Calculated properties

| Compound | Space group | Theory | Negative of the reaction energy (−ΔE_r) with solid S [eV per S atom] | First-step sulfur uptake by weight of starting material [%] |
|---|---|---|---|---|
| orthorhombic RhTe₃ | Pnnm, no. 58 | r²SCAN | 0.14 | 17.6 |
| Heusler Co₂FeGe | Fm3̄m, no. 225 | r²SCAN | 0.82 | 43.4 |
| trigonal NiCo₃Te₈ | P3̄m1, no. 164 | r²SCAN | 0.59 | 6.8 |